Calculated properties

Calculations on an In(As) center in CuAu-I ordered InGaAs₂ (P-4m2) (an ordered alloy, in its lowest form at each charge) with DD-r²SCAN (remark: not checked against measurements) yield a relaxation volume (charge 0) of 10.7 Å³, a slope of the formation energy with tensile biaxial strain in the (001) plane (charge 0) of 44 meV/%, a slope of the formation energy with tensile strain under uniaxial stress along [100] of the tetragonal cell (charge 0, minimum over orientations) of -74 meV/% and a slope of the formation energy with tensile strain under uniaxial stress along [100] of the tetragonal cell (charge 0, maximum over orientations) of 117 meV/%.

Calculations on the Cd(Ga)-Cd(Ga) complex in GaP (charge -1, spin 1/2, about C2v symmetry, nucleus: Ga with 4 P at 2.30 to 2.37 Å, 2.3 Å from the atom with the most spin, mean of 2 alike) with PBEsol on HSE06 geometries (remark: the isotropic part lacks core polarization) yield an isotropic ⁶⁹Ga hyperfine coupling a of -25.0 MHz and an axial ⁶⁹Ga hyperfine coupling b (A∥ = a + 2b) of -0.90 MHz.

Calculations on the acid-hydrolytic rupture of the Si–N linkage of SiF₃-NHSi(NH₂)₃ (a molecular model of silicon nitride) by H₃O⁺ in aqueous media (3 further explicit waters, etchant at 1 mol/L, associative path) with LC-ωPBE-D3(BJ)/SMD//B3LYP-D4 (remark: this method missed its lab check; ωB97M-V's Si-N barriers are far below those from measured etch rates) yield a Gibbs energy barrier at 25 °C (largest rise from the reactants or any minimum reached first) of 30.1 kJ/mol and a log10 of the Eyring rate per bond in s⁻¹ (25 °C, 1 mol/L of etchant) of 7.5.

With DD-r²SCAN, we obtain for the Mg(Hf)-C(O) complex in HfZrO₄ (Pc) (an ordered alloy, in its lowest form at each charge) (remark: not checked against measurements) a relaxation volume (charge -2, Fermi level at the valence band top) of 7.1 Å³, a relaxation volume (charge -2, Fermi level at the conduction band bottom) of 2.8 Å³, a slope of the formation energy with tensile biaxial strain in the (001) plane (charge -2, Fermi level at the valence band top) of -54 meV/% and a slope of the formation energy with tensile strain under uniaxial stress along [100] (charge -2, Fermi level at the valence band top) of 124 meV/%.

Calculations on the etch step (*Ge)(*Si)(*SiH)GeF + HF(g) → (*Ge)(*Si)GeF2 + *SiH2 (HF breaking the Ge-Si dimer bond) on (100)-oriented Si₀.₅Ge₀.₅ with a 2×1 surface whose dimer atoms each carry one H (at the Ge that starts bonded to F at 1.77, Si at 2.40, Si at 2.46 and Ge at 2.44 Å, whose 2.46 Å bond breaks, 1.22 nm² cell) with HSE06-D3(BJ)//r²SCAN+rVV10 (remark: r2SCAN+rVV10 missed its lab check on barriers; one random arrangement of the alloy) yield an activation barrier (from the adsorbed state) of 1.66 eV, a transition-state energy (relative to the separated reactants) of 1.17 eV and a reverse barrier of 1.78 eV.

With rev-vdW-DF2, we obtain for the band of the antisymmetric Mo-F stretch of F bonded to Al and Mo (mixed with the motion of the slab's own bonds; 2 modes per cell) at the reacting site after the step MoF6 → MoF5* + F* on adsorbate-free Al(111) (1.1 nm² cell) (remark: the product may have lower forms) a mean length of the stretching bonds of 2.153 Å.

Calculations on the gas-phase dissociation AlMe2(iPr-amd) → AlMe(iPr-amd) + CH3 (iPr-amd: N,N'-diisopropylacetamidinato) with B2GP-PLYP-D3(BJ)//ωB97X-D3(BJ) (remark: not checked against measurements) yield a bond dissociation energy at 0 K of 3.62 eV.

Calculations on an O atom (of a hydroxyl; neighbours Zn at 2.01 Å (which has 5 O), Zn at 2.01 Å (4 O), Zn at 2.02 Å (4 O); H at 0.971 Å; 0.97 Å from the defect) at interstitial H (charge +1; as a hydroxyl; nearest metals Zn at 2.2 Å, Zn at 2.4 Å, Zn at 2.4 Å, Zn at 2.5 Å and Zn at 3.2 Å) in a-InGaZnO (In:Ga:Zn = 2:1:3) with LAK on r²SCAN geometries (remark: such values missed their lab check; a learned potential made the glass; includes a lasting rearrangement of the glass) yield a quadrupole coupling C_Q of ¹⁷O of -5.78 MHz and a field-gradient asymmetry η of 0.24.